Calculations on tricarbonyl(trimethylenemethane)ruthenium adsorbed on a full inhibitor layer of acetic acid (bound by AcOH → C2H3O* + O* + ½ H2; 3.9 per nm²), less one molecule per cell, on bare Mo(110) surface (in-plane cell area 1.54 nm²) with r²SCAN+rVV10 (remark: not checked against measurements; it binds more strongly between the inhibitors) yield an adsorption energy of the intact molecule, negative when bound of -0.64 eV.

With HSE06 on r²SCAN+rVV10 geometries, we obtain for antipolar orthorhombic (Pbca) ZrO2 with In on 6.25% of the cation sites and Nb on 6.25% of the cation sites (stress-free, one quasi-random Zr28In2Nb2O64 cell) (remark: not checked against measurements) an energy of the highest filled state with respect to the polar Pca2_1 phase's, with the anions as the alignment reference of -0.12 eV and an E_CBM − E_CBM(polar Pca21 phase), aligned at the anions of -0.08 eV.

With scalar-relativistic LDA, we obtain for an isolated neutral Al–Pb atom pair (lowest electronic state found, relative to the separated-atom limit) (remark: not checked against measurements; lacks spin-orbit coupling, which matters here) an interaction potential at an internuclear distance of 1.6 Å of 9.846 eV, an interaction potential at an internuclear distance of 1.8 Å of 3.112 eV, an interaction potential at an internuclear distance of 2 Å of -0.081 eV, an interaction potential at an internuclear distance of 2.2 Å of -1.550 eV and an interaction potential at an internuclear distance of 2.4 Å of -2.387 eV.

With DD-r²SCAN, we obtain for phosphorus substituting for nitrogen in β-silicon nitride (at the N site with 3 Si neighbors (average distance 1.73 Å), spin moment 1 μB in the +1 charge state and 0 μB in the 0 charge state, with the 0 charge state in a metastable structure) (remark: one charge is never the lowest (negative U); such values missed their lab check) a vertical optical emission energy, conduction band to defect, charge +1 before capture of 3.54 eV, a vertical optical ionization energy, electron to the conduction band, initial charge state 0 of 5.14 eV, a vertical transition energy for radiative hole capture, initial charge state 0 of 1.81 eV and a vertical optical ionization energy, hole to the valence band, initial charge state +1 of 3.41 eV.

With r²SCAN+rVV10, we obtain for SiBr4 adsorbed on H-terminated Si(100)-(2×1) with one H per dimer atom (associative (non-dissociative) adsorption at 0.85 nm⁻²) a min. nonbonded d(Br···H), Br in adsorbate, H in surface of 3.12 Å and a largest change in Br–Si bond distance upon adsorption of 0.004 Å.

With r²SCAN+rVV10//rev-vdW-DF2, we obtain for Ir(acac)3 adsorbed on Ir(111) precovered with 1.2 acac per nm² (1.61 nm² cell, acac: acetylacetonate) (remark: the same calculation in rev-vdW-DF2 missed its lab check on clean surfaces) a surface binding energy of the adsorbate, Eb (negative if bound) of -2.54 eV and a shift in adsorption energy vs. the clean surface (positive if weaker) of 0.52 eV.

Calculations on lithium substituting for hafnium in monoclinic hafnia (N↑ − N↓ equivalent to 1 μB at q = 0 and 0 μB at q = -1) with HISS (remark: the host also self-traps holes; such barriers missed their lab check, and real ones can be far lower) yield a Marcus barrier for hole capture in charge state -1 of 0.01 eV.

Calculations on an inhibitor layer of benzotriazole (bound by benzotriazole + OH* → C6H4N3* + H2O) on amorphous SiO2 film surface with an areal OH density of 4.1/nm² (in-plane cell area 1.45 nm²) with HSE06-D3(BJ)//r²SCAN+rVV10 (remark: r2SCAN+rVV10 missed its lab check on layers' densities and losses; one patch of a glass that a learned potential made; the full layer is unfavourable at 200 °C and 100 Pa; the slab has a lower form) yield a saturation packing density, limited by available sites or by a loss of over 0.6 eV in energy gain relative to the first molecule of 2.1 molecules per nm².

With RPBE ΔSCF on r²SCAN+rVV10 geometries, we obtain for an O atom (bonded to O, and to Si of the surface; one of 2 alike) of intact adsorbed O2 on bare NiSi (010) substrate (Pnma axes, b < a, c) (coverage 0.89 × 10¹⁴ cm⁻²) (remark: its lab check passed, but had no case like this; the thin slab distorts; the surface is metastable, as it has a lower form; at best metastable, as a reacted form is lower) an EB(O 1s) (EF = 0, calibrated to one experimental line) of 530.82 eV.

With r²SCAN+rVV10 with HSE06 band edges, we obtain for tin substituting for germanium in cristobalite-like germanium diselenide (space group I-42d) (using elemental reference phases for the atomic chemical potentials) (remark: not checked against measurements) a defect formation energy at mid-gap of -0.17 eV and a ground-state defect charge for EF − EV = Eg/2 of 0.00 e.

Calculations on slip by 1/3[2-1-10] on (0001) in Y (yttrium) (space group P63/mmc) with LDA on r²SCAN geometries (remark: not checked against measurements) yield a γus (normal relaxation only) of 336 mJ/m².

Calculations on the aqueous-phase redox equilibrium [Fe(C6H4O2)(H2O)4]⁺ + e⁻ ⇌ [Fe(C6H4O2)(H2O)4]⁰ (ligand, in any protonation state: catecholate) with ωB97M-V/SMD//B3LYP-D4 with 12 explicit outer waters (remark: the method's mean absolute error on like measurements is 0.19 V; a ligand is largely a radical, so the oxidation state is only formal) yield a standard half-cell reduction potential versus SHE of 0.57 V.

Calculations on the Si-N cleavage reaction in silicon nitride wet etching by aqueous OH⁻ (model cluster Si(NH2)2(OH)-NHSiH3) (1 further explicit water, etchant at 1 mol/L, associative path) with DLPNO-CCSD(T)/CBS//B3LYP-D4 plus ωB97M-V/SMD solvation (remark: this method missed its lab check; the change with temperature is unreliable; with so few waters the separated reactants lie too high, so the etchant seems too reactive; ωB97M-V's Si-N barriers are far below those from measured etch rates) yield a lg(k/s⁻¹) per bond from Eyring theory at 80 °C and c(etchant) = 1 mol/L of 4.8.

With r²SCAN+rVV10, we obtain for (Al,Y):Hf0.5Zr0.5O2, tetragonal P42/nmc, 3.12% Al plus 3.12% Y cation-site substitution with compensating vacancies on 1.56% of O sites (fully relaxed, single Hf15Zr15AlYO63 SQS) an average effective coordination number of Y of 7.8, an average first-shell bond length of Y of 2.321 Å, an average effective coordination number of O of 3.2 and an average first-shell bond length of O of 2.127 Å.

With r²SCAN+rVV10, we obtain for one Au atom on free-standing pristine monolayer h-BN (remark: not checked against measurements) an Eb for penetration through the sheet, from the landing site of 8.14 eV.

With r²SCAN with a full core hole, we obtain for the mean spectrum of 8 random O atoms in amorphous In-Ga-Zn oxide (In:Ga:Zn = 4:1:1) (defect-free, quenched sample 4, 1 eV broadening, energy scale calibrated to ZnO's measured peak) (remark: such values missed their lab check; a learned potential made the glass) an O K-edge XANES onset energy at σ = 0.25 Mb of 531.84 eV, a center of mass of the O K-edge XAS spectrum between 528 and 548 eV of 538.28 eV, an oxygen K-edge absorption peak energy (1st of 2 peaks) of 533.9 eV and an O K-edge absorption peak energy (2nd of 2 peaks) of 538.0 eV.

With ωB97M-V//ωB97X-D3(BJ), we obtain for the gas-phase dissociative electron attachment e⁻ + SnCl3(acac) → SnCl3⁻ + acac (acac: acetylacetonato) (remark: not checked against measurements) a 0 K thermochemical threshold energy of -1.00 eV.

Calculations on V(SH) → V + SH (gas phase) with B2GP-PLYP-D3(BJ)//ωB97X-D3(BJ) (remark: not checked against measurements; a ground state's spin is unsure) yield a bond dissociation energy at 0 K of 2.98 eV.

With r²SCAN+rVV10, we obtain for one H atom on free-standing monolayer h-BN with a four-atom hole (one N and its three neighbours) whose 6 rim atoms are replaced by O (remark: r2SCAN+rVV10 missed the one such barrier measured) a ΔE‡ for passage through the sheet (from the landing site) of 0.11 eV, a TS energy for crossing the sheet (free-atom reference) of 0.03 eV, an energy relative to ½ H2 (at the transition state for passing through) of 2.36 eV and an energy relative to an adatom on the pristine sheet (at the transition state for passing through) of 0.10 eV.

Calculations on Ag(111) under 3% of biaxial compression with PBEsol yield an E_vac − EF of 4.64 eV.

Calculations on direct dissociation of CO* to adsorbed C and adsorbed O over Ru(0001) with harmonic transition-state theory on r²SCAN+rVV10//rev-vdW-DF2 (remark: the same calculation in rev-vdW-DF2 missed its lab check on barriers) yield a log10 kf(200 °C) in s⁻¹ of -9.1, a log10 kf(300 °C) in s⁻¹ of -5.4, a log10 kf(400 °C) in s⁻¹ of -2.8, a log10 of the site-normalized backward rate constant in s⁻¹ at unit coverages, 300 °C of -8.1 and a log₁₀ of the surface reaction probability per collision from the gas phase at 300 °C of -2.1.

Calculations on the aqueous conversion of [TaF(OH)5]⁻ (octahedral, singlet) to [TaOF(OH)3(H2O)]⁻ (octahedral, singlet) (liquid water as the balancing species) with ωB97M-V/SMD//B3LYP-D4 with 12 explicit outer waters and a learned potential's vibrations (remark: not checked against measurements; unsure by about 10 kJ/mol) yield a ΔG° at 25 °C of 0.0 kJ mol⁻¹.

Calculations on the reaction RhCl2* + H* → RhCl* + HCl* on Rh(111) with optB88-vdW//rev-vdW-DF2 (remark: the same calculation in rev-vdW-DF2 missed its lab check; only an estimate, as no saddle converged) yield an activation barrier with respect to the separately adsorbed reactants of 1.66 eV.

Calculations on the reaction MoCp2H2 → MoH(C5H5)2* + H* (MoCp2H2 = bis(cyclopentadienyl)dihydridomolybdenum) at a full inhibitor layer of (dimethylamino)trimethylsilane (bound by SiMe3(NMe2) → SiC5H14N* + ½ H2; 2.0 per nm²), less one molecule per cell, on bare W(110) surface (A = 1.48 nm², P = 10 Pa) with transition-state theory on rev-vdW-DF2//r²SCAN+rVV10 (remark: not checked against measurements; assumes that the H is carried off; from a constrained structure, not a true saddle; with estimated vibrations) yield a log10 of the net rate per site in s⁻¹ at 150 °C, ignoring competing reactions of 4.2, a log10 of the net rate per site in s⁻¹ at 250 °C, ignoring competing reactions of 4.2 and a log10 of the net rate per site in s⁻¹ at 350 °C, ignoring competing reactions of 4.1.

With transition-state theory on optB88-vdW//r²SCAN+rVV10, we obtain for the reaction [C6H4N3]* + MoO2Cl2 → Cl* + [C6H4N3]MoO2Cl at a full inhibitor layer of benzotriazole (bound by benzotriazole + OH* → C6H4N3* + H2O; 3.6 per nm²) on amorphous Al2O3 film surface with an areal OH density of 7.2/nm² (A = 1.11 nm², P = 10 Pa) (remark: not checked against measurements; from a constrained structure, not a true saddle; one patch of a glass that a learned potential made; the slab has a lower form; the top may be a constrained point on the way into the layer; with estimated vibrations) a log10 of the net rate per site in s⁻¹ at 250 °C, ignoring competing reactions of -16.2, a log10 of the net rate per site in s⁻¹ at 400 °C, ignoring competing reactions of -12.8 and a log10 of the net rate per site in s⁻¹ at 550 °C, ignoring competing reactions of -10.7.

With r2SCAN, we obtain for a free-standing 1.86 nm thick (111) film of Cu (space group Fm-3m) (9 atomic layers, with 9 H atoms/nm² adsorbed in an ordered layer on the top face, 300 K, current along [10-1], by projection on atomic spheres) a ballistic conductance projected onto the H adsorbate, normalized to the total of 0.6 %, a ballistic conductance projected onto layer 1 from the top, normalized to the total of 10.2 %, a ballistic conductance projected onto layer 2 from the top, normalized to the total of 10.6 %, a ballistic conductance projected onto layer 3 from the top, normalized to the total of 11.1 %, a ballistic conductance projected onto layer 4 from the top, normalized to the total of 11.1 % and a ballistic conductance projected onto layer 5 from the top, normalized to the total of 11.2 %.

With transition-state theory with Eckart tunneling on CCSD(T)//ωB97X-D3(BJ), we obtain for the gas-phase abstraction reaction of SiH2Cl2 with CH3 to give SiH2Cl and CH3Cl (remark: this method's rates of abstraction were about tenfold off measurements) a log₁₀ of the second-order rate constant (cm³ molecule⁻¹ s⁻¹) in the infinite-pressure limit at 100 °C of -32.2, a log₁₀ of the second-order rate constant (cm³ molecule⁻¹ s⁻¹) in the infinite-pressure limit at 200 °C of -27.9, a log₁₀ of the second-order rate constant (cm³ molecule⁻¹ s⁻¹) in the infinite-pressure limit at 300 °C of -25.0 and a log₁₀ of the second-order rate constant (cm³ molecule⁻¹ s⁻¹) in the infinite-pressure limit at 400 °C of -23.0.

With r²SCAN+rVV10, we obtain for 4H hexagonal LaGaO3 (stress-free, space group Cc) (remark: not checked against measurements; the 4H hexagonal cell's phonons weren't tested) a shortest cell length of 5.509 Å, an intermediate lattice parameter of 5.522 Å, a longest cell parameter of 9.178 Å, a volume per formula unit of 60.50 Å³ and a largest atomic shift from an ideal position of 0.57 Å.

Calculations on an isolated neutral C–Ti atom pair (lowest-energy spin-unrestricted solution found) with scalar-relativistic ωB97M-V (remark: unlike r2SCAN's) yield a net unpaired electron count at an internuclear distance of 0.125 Å of 2, a net unpaired electron count at an internuclear distance of 0.15 Å of 2, a net unpaired electron count at an internuclear distance of 0.2 Å of 2, a net unpaired electron count at an internuclear distance of 0.25 Å of 2, a net unpaired electron count at an internuclear distance of 0.3 Å of 2 and a net unpaired electron count at an internuclear distance of 0.35 Å of 2.

Calculations on a Ga atom (bonded to 4 O; 3.77 Å from the defect) at an O vacancy (charge +2; the missing O was bonded to 1 In, 1 Ga and 2 Zn; nearest metals Ga at 2.4 Å, In at 2.5 Å, Zn at 2.5 Å, Zn at 2.8 Å and Ga at 3.2 Å) in amorphous InGaZnO4 of low density (5.53 g/cm³) with LAK on r²SCAN geometries (remark: such values missed their lab check; a learned potential made the glass) yield a ⁷¹Ga quadrupolar coupling constant C_Q of 22.1 MHz.

Calculations on Ge on Zr's site in monoclinic ZrO2 (space group P21/c) (charge +1, spin 1/2, about C1 symmetry, nucleus: O with 1 Ge at 1.92 Å and 3 Zr at 2.26 to 2.79 Å, 2.47 Å from the atom with the most spin) with DD-PBE0 on HSE06 geometries yield a ¹⁷O A_iso of -15.4 MHz, a ¹⁷O dipolar hyperfine coupling T (A∥ = a_iso + 2T) of -17.9 MHz, a ¹⁷O nuclear quadrupole coupling e²Qq/h of -4.51 MHz and a net spin within the atom's Voronoi cell of 0.106 electrons.

Calculations on O at an interstitial site in amorphous In-Ga oxide (In:Ga = 3:1 at. ratio) (at a site where it rests at charge 0 as a peroxide ion, with O bonded to In at 2.18 Å, In at 2.20 Å, In at 2.37 Å, and O bonded to Ga at 2.14 Å, In at 2.19 Å) with r2SCAN (remark: a learned potential made the glass; not checked against measurements, and a related check on crystals missed; the RPA puts such levels lower in energy; one site in one model) yield a (2−/0) defect level below the bottom of the conduction band of 0.38 eV.